First-principles data

Compound & System & Functional & Remark & Result \\
\hline
2×1-reconstructed silicon (100) surface with each dimer capped by one NH$_2$ and one H, every NH$_2$ at the same end along the row & reaction N-H* + BCl3 → N-BCl2* + HCl (first ligand exchange), in-plane supercell area of 1.18 nm² & HSE06-D3(BJ)//r2SCAN+rVV10 with a ωB97M-V cluster correction & not checked against measurements & binding energy of the reactant to the surface (negative if bound) -1.61 eV; reaction energy from separated reactants to separated products -0.74 eV; reaction energy from isolated reactants to adsorbed products (before desorption) -1.52 eV; energy required to desorb the gaseous product 0.78 eV \\
F-terminated α-cristobalite SiO$_2$(101) (4.9 F nm⁻²) & etch step (*O)2SiF2 + CF4(g) → (*O)SiF3 + *OCF3 (CF4 breaking the Si-O back bond; once the site has reacted with 1 HF), simulation cell of 1.63 nm² & rev-vdW-DF2//r2SCAN+rVV10 & not checked against measurements & adsorption energy ΔE$_{ads}$ of the unreacted species (more negative = more strongly bound) -0.17 eV; reaction energy ΔE$_r$ (product relative to isolated reactants) 0.60 eV; energy of reaction from isolated reactants to product at the most favorable site sampled 0.06 eV \\
a-Si$_3$N$_4$ with 4.3 NH$_2$/nm² and 4.3 NH/nm² & etch step (*N)2(*NH)Si(NH2) + H2O(g) → (*N)2(*NH)Si(OH) + NH3(g) (H2O replacing NH2), initial d(Si-N) = 1.71, 1.71, 1.81, 1.85 Å at the reacting Si, 1.71 Å bond broken, cell area 1.16 nm² & rev-vdW-DF2//r2SCAN+rVV10 & not checked against measurements; one patch of a glass that a learned potential made; one site of one small amorphous model; the surface is metastable, as it has a lower form & adsorption energy ΔE$_{ads}$ of the unreacted species (more negative = more strongly bound) -0.44 eV; ΔE on going from isolated reactants to isolated products at the preferred site among those tested -0.61 eV \\
clean Si$_{0.5}$Ge$_{0.5}$(001) surface with (2×1) periodicity & reaction SiH4(g) → SiH3* + H* (dissociative adsorption) at the two atoms of one dimer (bare Si and bare Si), A = 2.46 nm² per surface cell & r2SCAN+rVV10 & not checked against measurements; one random arrangement of the alloy & E$_{ads}$ of the unreacted molecule (negative = bound) -0.52 eV; ΔE$_{rxn}$ from the separated reactants to the product -2.21 eV \\
(111) face of germanium capped with hydrogen atoms & reaction AsH3(g) + H* → AsH2* + H2(g) (exchange with a surface group; the two bonds swap partners) at a surface Ge atom, A = 1.25 nm² per surface cell & HSE06-D3(BJ)//r2SCAN+rVV10 with a CCSD(T) cluster correction & not checked against measurements & E$_{ads}$ of the unreacted molecule (negative = bound) -0.22 eV; reaction energy from separated reactants to separated products -0.60 eV; reaction energy from separated reactants to adsorbed products, before desorption -0.65 eV; ΔE$_{des}$ of the gaseous product 0.04 eV \\